First-principles data

Within r2SCAN + one-dimensional multiphonon theory with HSE06 coupling, Ti on Si's site next to a vacancy of Si in 4H-SiC in P63mc (on the hexagonal site of Si and the quasi-cubic site of Si, net spin 2 μB at charge 0 and 3 μB at charge -1, in a metastable form at charge 0) (remark: the same atoms are lower as another defect; may be a broken-symmetry spin state; the spin is unsure; the pair isn't bound at some charges; other routes probably dominate; such values missed their lab check badly, and real capture can be far faster) is found to have a hole-capture cross section of the -1 charge state at room temperature, direct multiphonon process of 1.5e-16 cm².

A Ga atom (neighbours O at 1.87, 1.87 and 1.88 Å; H at 1.58 Å; nearest metal Ga at 3.04 Å; 1.58 Å from the defect) at an O vacancy holding one H (charge +1; as H on metal; the missing O was bonded to 2 Ga and 1 Zn; nearest metals Ga at 1.7 Å, Zn at 2.2 Å, Ga at 2.2 Å, Zn at 2.8 Å and Ga at 3.2 Å) in amorphous indium gallium zinc oxide with an atomic ratio of In:Ga:Zn = 2:3:1 was studied in HSE06 ΔSCF on r2SCAN geometries (remark: not checked against measurements; a learned potential made the glass; includes a lasting rearrangement of the glass; without the cell's charged background, about 0.2 eV higher per unit of positive charge), where its core-electron binding energy shift ΔCEBE of Ga 2p from the Ga mean in the defect-free film equals 0.20 eV.

Within LAK on r2SCAN geometries, an O atom (bonded to 3 Ga; 3.46 Å from the defect) at an O vacancy (charge +2; the missing O was bonded to 3 Ga; nearest metals Ga at 2.1 Å, Ga at 2.5 Å, Ga at 2.8 Å, Ga at 3.1 Å and Ga at 3.2 Å) in a-InGaO (In:Ga = 1:5) (remark: such values missed their lab check; a learned potential made the glass) is found to have a ¹⁷O quadrupole coupling C_Q (eQV_zz/h) of 4.72 MHz.

Within HSE06, Sb on B's site in cubic BAs in F-43m (in its lowest form at each charge) (remark: not checked against measurements) is found to have a ΔE_form at ε_vol = -1.5% (hydrostatic), q = +1, EF at VBM of 347 meV, a ΔE_form at ε_vol = +1.5% (hydrostatic), q = +1, EF at VBM of -338 meV, an E_f(ε) − E_f(0) for charge state q = +1 with EF at the VBM, biaxial strain ε = -2% in the (001) plane, most favorable orientation of 795 meV, an E_f(ε) − E_f(0) for charge state q = +1 with EF at the VBM, biaxial strain ε = +2% in the (001) plane, most favorable orientation of -511 meV, a change in defect formation energy at -1% strain under uniaxial stress along [110] for charge state +1, most favorable orientation, Fermi level at the VBM of 225 meV and a change in defect formation energy at +1% strain under uniaxial stress along [110] for charge state +1, most favorable orientation, Fermi level at the VBM of -149 meV.

a 6-atom Ta cluster on Rh(111) (unreacted with the surface) was studied in RPBE (remark: the same calculation in r2SCAN+rVV10 missed its lab check; a larger cell may hold a lower, longer shape), where its ΔE(upright or heaped − flat-lying) equals 0.42 eV.

A surface Ti atom (bonded to 4 O and Cl, and to F of the adsorbate; 2.6 Å below the adsorbate-free surface's top heavy atom) beside reacted F2 (split into 2 × F (on Ti)) on chlorinated rutile TiO2(110), with 2.6 terminal Cl and 2.6 bridging Cl per nm² (adsorbate coverage of 0.87 per nm²) was studied in r2SCAN ΔSCF on r2SCAN+rVV10 geometries (remark: its lab check passed, but had no case like this; the substrate's Ti line converged slowly; other products may be lower; less sure for a transition metal in a compound), where its initial-state contribution to the substrate-referenced titanium 2p3/2 binding-energy shift equals -0.10 eV.

Within r2SCAN+rVV10, the reaction SnH3* + H* → SnH2* + H2(g) (elimination from an adsorbed fragment; the group's H leaves with the other site's H) at two bonded surface atoms (Ge-SnH3 and Ge-H) on H-terminated Ge(110) except at the reaction site (A = 1.36 nm² per surface cell) (remark: not checked against measurements) is found to have a reaction energy including product desorption of 1.22 eV, a ΔE_rxn (adsorbed products, before desorption) of 1.15 eV and an E_des of the gaseous product of 0.08 eV.

Within HISS, an N dangling bond (backed by two Si and one Al) with O in place of the N near the interface of Si3N4 on the polar faces of Al0.25Ga0.75N (1.1 Å into the amorphous Si3N4 from interface 1, the metal face, (0001), of Al0.25Ga0.75N against Si3N4) (remark: one site in one model; not checked against measurements) is found to have a passivation reaction energy (negative if exothermic) exchanging atoms with O₂ molecules and N₂ molecules at a Fermi level at mid-gap of Al₀.₂₅Ga₀.₇₅N of -3.56 eV.

Within r2SCAN + one-dimensional multiphonon theory with HSE06 coupling, a substitutional titanium impurity at the zirconium site in monoclinic zirconium dioxide in P2₁/c (net spin moment: 1 μB for charge -1, 2 μB for charge -2) (remark: one charge would lose its carrier to a band; from an extrapolated curve; such values missed their lab check badly, and real capture can be far faster) is found to have an electron-capture cross section of the -1 charge state at room temperature, direct multiphonon process of 3.2e-19 cm².

OOH adsorbed on CO-precovered Ru(0001) with 9.8 CO per nm² (in-plane cell area 1.02 nm²) was studied in rev-vdW-DF2 (remark: an adsorbed state may be short-lived), where its shortest adsorbate-to-substrate O–Ru bond distance equals 2.12 angstrom, its intramolecular O–O bond length of the adsorbed species equals 1.47 angstrom and its internal O-H bond length of the adsorbate equals 0.99 angstrom.

Within detailed balance with unit sticking on RPBE//rev-vdW-DF2, SiH₃CH₃(ads) on Mo₅Si₃(110) with Si termination (remark: the same calculation in rev-vdW-DF2 missed its lab check on binding energies; some starts fell apart, so it may be short-lived) is found to have a log10(k_des/s⁻¹) at 200 °C of 11.7, a log10(k_des/s⁻¹) at 300 °C of 12.5 and a log10(k_des/s⁻¹) at 400 °C of 13.0.

Within r2SCAN ΔSCF on r2SCAN+rVV10 geometries, a surface O atom (bonded to H and Zn, and to Si of the adsorbate; donating an H bond to O; 0.5 Å above the adsorbate-free surface's top heavy atom) beside reacted SiH2I2 (split into SiH2 (on O) and 2 × I (on Zn)) on hydroxylated wurtzite ZnO(0001), with 5.6 bridging OH per nm² (coverage 0.92 per nm²) (remark: its lab check passed, but had no case like this; the slab has an unscreened polarization field; the slab's own field lowers the top's lines by roughly 0.2 eV against the substrate's; other products may be lower) is found to have a binding energy Eb of the oxygen 1s level with respect to the vacuum level of the surface without adsorbates (calibrated to one measured line) of 535.57 eV, an O 1s relative binding energy (substrate line set to zero) of 2.29 eV and an initial-state contribution to the substrate-referenced oxygen 1s binding-energy shift of 0.96 eV.

Within HISS, vanadium (V, which isn't a vacancy) on Al's site in wurtzite AlN in P63mc (net spin 0 μB at charge +2 and 1 μB at charge +1) is found to have a mass-weighted displacement ΔQ between charge states +2 and +1 of 0.90 amu^½ Å and a maximum atomic displacement between charge states +2 and +1 of 0.08 angstrom.

Within RPBE, Sb adatom on bare TiN(111), Ti-terminated (remark: the same calculation in r2SCAN+rVV10 missed its lab check on barriers; the program warned about an electronic state; the slab's magnetism may be an artefact) is found to have a minimum activation energy for surface diffusion by hopping of 0.093 eV.

CH₃/Ir(211) precovered with hfac at a density of 1.6 nm⁻² (1.82 nm² cell, hfac: hexafluoroacetylacetonate) was studied in optB88-vdW//rev-vdW-DF2 (remark: the same calculation in rev-vdW-DF2 missed its lab check on clean surfaces), where its E_ads (negative if bound) equals -2.66 eV.

Within PW6B95-D3(BJ)//ωB97X-D3(BJ), the gas-phase protolysis SiH2I2 + CH3CH(CH3)OH → SiH2IOCH(CH3)2 + HI (remark: the same calculation in ωB97M-V missed its lab check on activation energies) is found to have an activation enthalpy at 298 K relative to the separated reactants on the singlet surface of 14.1 kJ mol⁻¹.